Q: What does r²SCAN give for InFrS₂ (space group C2/c, monoclinic)?
A: The avg. distance from Fr to its 6 NNs is 3.800 angstrom.

Q: What does r²SCAN give for Cs₂Fr₃HBr₄ (space group C2/m, monoclinic)?
A: The avg. distance from Fr to its 6 NNs is 3.653 angstrom and the avg. distance from Cs to its 6 NNs is 3.622 angstrom.